DFT results

## cinnabar cadmium telluride (space group P3<sub>1</sub>21)
SCAN+rVV10 results
optical absorption threshold at 10 per micron: 2.304 eV
optical reflectance for 589 nm light: 36.06 %
refractive index n (λ = 589 nm): 3.986
optical extinction coefficient at a wavelength of 589 nm: 0.272
refractive index n (λ = 193 nm): 1.147
optical extinction coefficient at a wavelength of 193 nm: 2.067
measured: CdTe (F-43m): refractive index = 2.6 (approximate)

## Mg<sub>2</sub>Ge<sub>5</sub>ZnO<sub>8</sub> (space group P4mm), at 1.5 GPa
HSE06 hybrid DFT results
optical absorption threshold at 10 per micron: 3.798 eV
optical reflectance for 589 nm light: 17.20 %
refractive index n (λ = 589 nm): 2.417
optical extinction coefficient at a wavelength of 589 nm: 0.000
refractive index n (λ = 193 nm): 2.132
optical extinction coefficient at a wavelength of 193 nm: 1.517

## BeCaO2 (space group I-42d), +1.5% biaxial strain in the (001) plane, other dimensions held
revTPSS results
optical absorption threshold at 10 per micron: 5.610 eV
optical reflectance for 589 nm light: 10.46 %
refractive index n (λ = 589 nm): 1.956
optical extinction coefficient at a wavelength of 589 nm: 0.000
refractive index n (λ = 193 nm): 2.535
optical extinction coefficient at a wavelength of 193 nm: 0.726

## Au<sub>2</sub>TlPO<sub>4</sub> (space group I-42m)
HSEsol results
optical absorption threshold at 10 per micron: 3.054 eV
optical reflectance for 589 nm light: 18.16 %
refractive index n (λ = 589 nm): 2.484
optical extinction coefficient at a wavelength of 589 nm: 0.063
refractive index n (λ = 193 nm): 2.303
optical extinction coefficient at a wavelength of 193 nm: 0.656

## ZnPbMg<sub>2</sub>Te<sub>4</sub> (space group Pm), +0.5% uniaxial strain along [100]
HSE06 hybrid DFT results
optical absorption threshold at 10 per micron: 2.496 eV
optical reflectance for 589 nm light: 27.80 %
refractive index n (λ = 589 nm): 3.231
optical extinction coefficient at a wavelength of 589 nm: 0.019
refractive index n (λ = 193 nm): 1.697
optical extinction coefficient at a wavelength of 193 nm: 2.155

## Hf<sub>2</sub>PbSrO<sub>6</sub> (space group Pmma), Pmma order with 33% unlike pairs
r2SCAN meta-GGA results
optical absorption threshold at 10 per micron: 4.635 eV
optical reflectance for 589 nm light: 15.04 %
refractive index n (λ = 589 nm): 2.267
optical extinction coefficient at a wavelength of 589 nm: 0.000
refractive index n (λ = 193 nm): 2.462
optical extinction coefficient at a wavelength of 193 nm: 1.447

## SnSi5N8 (space group Pm), +4.5% shear strain between [010] and [001]
DFT (PBEsol) results
optical absorption threshold at 10 per micron: 4.243 eV
optical reflectance for 589 nm light: 15.00 %
refractive index n (λ = 589 nm): 2.264
optical extinction coefficient at a wavelength of 589 nm: 0.000
refractive index n (λ = 193 nm): 2.749
optical extinction coefficient at a wavelength of 193 nm: 0.774

## PbGe<sub>3</sub>Te<sub>4</sub> (space group R3m), at 1 GPa
r2SCAN meta-GGA results
optical absorption threshold at 10 per micron: 1.142 eV
optical reflectance for 589 nm light: 57.45 %
refractive index n (λ = 589 nm): 5.150
optical extinction coefficient at a wavelength of 589 nm: 3.255
refractive index n (λ = 193 nm): 0.921
optical extinction coefficient at a wavelength of 193 nm: 1.952

## ordered In<sub>0.5</sub>Ga<sub>0.5</sub>Cl<sub>3</sub> (space group C2)
r2SCAN+D3(BJ) results
optical absorption threshold at 10 per micron: 4.766 eV
optical reflectance for 589 nm light: 10.15 %
refractive index n (λ = 589 nm): 1.935
optical extinction coefficient at a wavelength of 589 nm: 0.000
refractive index n (λ = 193 nm): 2.234
optical extinction coefficient at a wavelength of 193 nm: 0.563

## VSrSbO<sub>6</sub> (space group P-1), P-1 order with 67% unlike pairs
HSE06 hybrid DFT results
optical absorption threshold at 10 per micron: 3.940 eV
optical reflectance for 589 nm light: 12.35 %
refractive index n (λ = 589 nm): 2.083
optical extinction coefficient at a wavelength of 589 nm: 0.000
refractive index n (λ = 193 nm): 2.045
optical extinction coefficient at a wavelength of 193 nm: 0.743

## Cs2AlGaC4O12 (space group P-1)
HSE06 hybrid DFT results
optical absorption threshold at 10 per micron: 7.157 eV
optical reflectance for 589 nm light: 5.545 %
refractive index n (λ = 589 nm): 1.616
optical extinction coefficient at a wavelength of 589 nm: 0.000
refractive index n (λ = 193 nm): 1.851
optical extinction coefficient at a wavelength of 193 nm: 0.009

## 4H-tin disulfide (space group P6<sub>3</sub>mc), at 8 GPa
r2SCAN+D3(BJ) results
optical absorption threshold at 10 per micron: 2.548 eV
optical reflectance for 589 nm light: 29.52 %
refractive index n (λ = 589 nm): 3.378
optical extinction coefficient at a wavelength of 589 nm: 0.060
refractive index n (λ = 193 nm): 2.793
optical extinction coefficient at a wavelength of 193 nm: 2.764
measured: SnS2 (P-3m1) at ambient pressure: refractive index = 2.85 (at 589 nm, middle principal value)